Calculated properties

[DFT-r2SCAN] In-Ga-Zn oxide (amorphous, 2:2:1 metal atomic ratio), O atom (bonded to 3 In; to 3 In and 1 Zn without the defect; 3.91 Å from the defect) at interstitial H (charge +1; as a hydroxyl; nearest metals Zn at 2.5 Å, Zn at 2.7 Å, Ga at 2.8 Å, In at 2.8 Å and In at 2.9 Å) (remark: not checked against measurements; a learned potential made the glass; without the cell's charged background, about 0.2 eV higher per unit of positive charge; with the core hole its sign may differ): O 1s binding energy shift in the initial-state approximation, relative to the O mean in the pristine film = 0.01 eV, O 1s binding energy shift in the initial-state approximation, relative to the same atom without the defect = 0.07 eV
[r²SCAN+rVV10] tetragonal Hf0.5Zr0.5O2 (P42/nmc) whose cation sites are 12.5% La and 6.25% Ti and whose O sites are 3.12% vacant for charge compensation, cell and ions relaxed to zero stress, single Hf13Zr13La4Ti2O62 SQS cell (remark: the tetragonal cell is distorted, and is tetragonal only on average): effective CN of La = 7.8, average bond length l_av of La = 2.441 Å, effective CN of Hf = 6.5, average bond length l_av of Hf = 2.131 Å, effective CN of Zr = 6.8, average bond length l_av of Zr = 2.157 Å
[PBEsol on r²SCAN+rVV10 geometries] a free-standing (101) film of 6 cation layers cut from rutile (P42/mnm) TiO2, 2×1 cell, with 3 H2O taken up on each face per 50 Å² cell (remark: not checked against measurements; sensitive to the arrangement of H): magnitude of the vacuum-level step across the film = 0.07 eV
[RPBE on rescaled r²SCAN geometries] hexagonal TaN (tantalum nitride) (P-6m2), freestanding NW (wire axis ∥ [10-10], D = 0.46 nm), 8-atom Ta4N4 repeat unit, axial transport at 300 K (remark: not checked against measurements; partly reconstructed from the ideal cut): conductance in the ballistic limit (Fermi energy shifted by -0.2 eV) = 0.0305 G₀, conductance in the ballistic limit (Fermi energy shifted by -0.1 eV) = 0.0007 G₀, conductance in the ballistic limit (Fermi energy shifted by +0.1 eV) = 0.0014 G₀, conductance in the ballistic limit (Fermi energy shifted by +0.2 eV) = 0.0630 G₀